optB88-vdW//rev-vdW-DF2 predicts that the reaction Al(C2H5)2(Cp)* → Al(C2H5)(Cp)* + C2H5* on Al-terminated θ-CuAl2(001) (remark: the same calculation in rev-vdW-DF2 missed its lab check) has an activation barrier from the adsorbed reactant of 0.17 eV and an energy of the transition state relative to the gas-phase reactant of -0.98 eV.

optB88-vdW//rev-vdW-DF2 gives the reaction SiClOC(CH3)(CHC(CH3)(O))* → acac* + SiCl* on Ni/Si-terminated NiSi(010) (axes b < a < c) (acac: acetylacetonate) (remark: the same calculation in rev-vdW-DF2 missed its lab check) an activation barrier from the adsorbed reactant of 0.31 eV.

rev-vdW-DF2 predicts that the decomposition of adsorbed SiClF to adsorbed SiCl and adsorbed F on the silicon-terminated (101̄1) face of hexagonal MoSi₂ (remark: this method missed its lab check) has an activation barrier from the adsorbed reactant of 0.31 eV.

RPBE//rev-vdW-DF2 predicts that SiH₃SiH(a) → SiH₃(a) + SiH(a) at the Si-terminated TaSi₂(101̄2) surface has an activation barrier from the adsorbed reactant of 0.63 eV.

optB88-vdW//rev-vdW-DF2 predicts that the reaction BC* → B* + C* on Si-terminated tetragonal WSi2(112) (remark: the same calculation in rev-vdW-DF2 missed its lab check; the surface itself rearranges) has an activation barrier from the adsorbed reactant of 1.76 eV.

RPBE//rev-vdW-DF2 gives the surface reaction NiI(ads) → Ni(ads) + I(ads) on Ni(111) an activation barrier from the adsorbed reactant of 0.16 eV.

r²SCAN+rVV10//rev-vdW-DF2 predicts that CCHCHC(C)C(a) → CCHCHCC(a) + C(a) on the ruthenium (101̄5) surface (remark: the same calculation in rev-vdW-DF2 missed its lab check) has an activation barrier from the adsorbed reactant of 1.12 eV.

RPBE//rev-vdW-DF2 predicts that the decomposition of chemisorbed or physisorbed AlFI₂ to surface-bound AlI₂ and F on Al/Rh-terminated RhAl(110) (remark: a bond is so stretched that an adsorbate may be little more than its pieces; only an estimate, as no saddle converged) has an activation barrier from the adsorbed reactant of 1.06 eV.

RPBE//rev-vdW-DF2 predicts that decomposition of surface-bound CH₃O to CH₃* and O* on Ru/Si-terminated CsCl-type RuSi (110) (remark: the program warned about an electronic state) has an activation barrier from the adsorbed reactant of 1.80 eV.

optB88-vdW//rev-vdW-DF2 predicts that SiCl₂(ads) → SiCl(ads) + Cl(ads) on Rh(111) at a Si precoverage of 15.9 nm⁻² (1.01 nm² cell) (remark: the same calculation in rev-vdW-DF2 missed its lab check on clean surfaces' barriers) has an activation barrier from the adsorbed reactant of 0.42 eV, a reverse activation barrier from the separately adsorbed products of 0.19 eV, an energy of the transition state relative to the gas-phase reactant of -1.29 eV and an energy of the transition state less that on the clean surface, both relative to the gas of 1.94 eV.

rev-vdW-DF2 gives the dissociation of Ta(CH₃CH(CH₂)CH₃)Br₄* into Ta(CH₃C(CH₂)CH₃)Br₄* and H* on Al-terminated Al₃Ta(110) (remark: this method missed its lab check; the barrier may be too low, as DFT didn't follow the whole path) an activation barrier from the adsorbed reactant of 1.43 eV.

rev-vdW-DF2 gives the reaction Ir(EtCp)(cod)* → Ir(cyclo[C(CHCH3)CHCHCHCH])(cod)* + H* on Ir(111) precovered with 5.6 NH per nm² (1.61 nm² cell, cod: 1,5-cyclooctadiene) (remark: this method missed its lab check on clean surfaces' barriers; the layer has a lower arrangement that the search missed; the layer rearranges into a lower form than its reference; the search may have missed a lower arrangement of the layer) an activation barrier from the adsorbed reactant of 1.52 eV and an energy of the transition state relative to the gas-phase reactant of 0.39 eV.

rev-vdW-DF2 predicts that the reaction Co(Me-amd)* → Co* + Me-amd* on Co/Si-terminated CoSi(100) (Me-amd: N,N'-dimethylacetamidinate) (remark: this method missed its lab check) has an activation barrier from the adsorbed reactant of 0.62 eV.

rev-vdW-DF2 predicts that the reaction MoCp(CO)2(NO)* → Mo(CO)2(NO)* + (Cp)* on Mo(321) precovered with 1.8 (Cp) per nm² (1.67 nm² cell) (remark: this method missed its lab check on clean surfaces' barriers; an adsorbed state may be short-lived; the barrier may be far too high, as the path may not begin at the reactant's lowest pose) has an activation barrier from the adsorbed reactant of 1.53 eV.

RPBE//rev-vdW-DF2 gives the reaction SiFCH3* → CH3* + SiF* on Si-terminated PtSi(011) (axes b < a < c) an activation barrier from the adsorbed reactant of 1.31 eV.

r²SCAN+rVV10//rev-vdW-DF2 gives the decomposition of chemisorbed or physisorbed CH₃CH(CH₃)NCCHNC(CH)CH₃ to surface-bound CH₃CH(CH₃)NCCHNC(C)CH₃ and H on Al/Co-terminated CoAl(110) (remark: the same calculation in rev-vdW-DF2 missed its lab check; the program warned about an electronic state; the slab's lower magnetic state isn't used) an activation barrier from the adsorbed reactant of 0.77 eV.